Simulation summary

Na4In2PSb [Amm2], on the lattice of Na4Ag2PSb | DFT-LDA | electronic density of states near the Fermi level (within about 0.2 eV) 0.506 states/eV per atom
CaAu2 [No. 74] | HSE06 hybrid DFT | electronic density of states near the Fermi level (within about 0.2 eV) 0.269 states/eV per atom
MgZnGa [F-43m] | LDA (VWN) | electronic density of states near the Fermi level (within about 0.2 eV) 0.328 states/eV per atom | Fermi-surface average of vF 10.24 10⁵ m/s
VWCuPt [No. 47] | DFT (PBEsol) | electronic density of states near the Fermi level (within about 0.2 eV) 0.993 states/eV per atom | Fermi-surface average of vF 3.510 10⁵ m/s | Hill-averaged shear modulus GH 89.87 GPa | E_VRH 241.4 GPa | directionally averaged bare plasma frequency 5.627 eV | bulk resistivity × MFP, directional mean 6.434 10⁻¹⁶ Ω m²
HfTi2In [No. 47] | r2SCAN meta-GGA | electronic density of states near the Fermi level (within about 0.2 eV) 1.235 states/eV per atom | Fermi-surface average of vF 2.297 10⁵ m/s | directionally averaged bare plasma frequency 3.761 eV | bulk resistivity × MFP, directional mean 10.72 10⁻¹⁶ Ω m²
cubic antiperovskite Ca3AuN | r2SCAN+SOC | electronic density of states near the Fermi level (within about 0.2 eV) 0.402 states/eV per atom
orthorhombic Cu2GeSe3 | BEEF-vdW | electronic density of states near the Fermi level (within about 0.2 eV) 0.180 states/eV per atom
MnCoNiCd [No. 216] | DFT-LDA | electronic density of states near the Fermi level (within about 0.2 eV) 0.641 states/eV per atom | Fermi-surface average of vF 2.200 10⁵ m/s | spin polarization P close to the Fermi level 47.02 % | maximum local spin moment 2.886 μB
rocksalt NbC [No. 225] | optB88-vdW | electronic density of states near the Fermi level (within about 0.2 eV) 0.379 states/eV per atom | Fermi-surface average of vF 7.855 10⁵ m/s
Sc3NiCu2 [No. 65], +3% biaxial (001) strain at constant perpendicular cell length | r2SCAN+rVV10 | electronic density of states near the Fermi level (within about 0.2 eV) 0.667 states/eV per atom | strain energy per atom 20.17 meV per atom | mean in-plane stress (negative in compression) 6.178 GPa
anti-CdI2-type Ti2O, ε_[1-100] = -2%, uniaxial | r2SCAN+D3(BJ)-ATM | electronic density of states near the Fermi level (within about 0.2 eV) 0.328 states/eV per atom | Fermi-surface average of vF 4.167 10⁵ m/s | strain energy per atom 4.614 meV per atom | uniaxial stress (tension positive) -6.053 GPa
IrRh2Pt [No. 139] | r2SCAN meta-GGA | electronic density of states near the Fermi level (within about 0.2 eV) 1.129 states/eV per atom | Fermi-surface average of vF 4.667 10⁵ m/s | directionally averaged bare plasma frequency 7.834 eV | basal-plane Drude plasma energy ħω_p 8.351 eV | ħω_p,c 6.682 eV | bulk resistivity × MFP, directional mean 4.646 10⁻¹⁶ Ω m²
Ca4La4IrRu [No. 139], (001)-plane biaxial strain: +1% | mBEEF | electronic density of states near the Fermi level (within about 0.2 eV) 0.759 states/eV per atom
ordered CdS0.5Se0.5 [No. 141], external pressure of 2 GPa | WC | electronic density of states near the Fermi level (within about 0.2 eV) 0.212 states/eV per atom
Ti3Co2Ir3 [P-62m] | DFT (PBEsol) | electronic density of states near the Fermi level (within about 0.2 eV) 0.935 states/eV per atom
Sc2Cd [No. 63] | r2SCAN+SOC | electronic density of states near the Fermi level (within about 0.2 eV) 1.089 states/eV per atom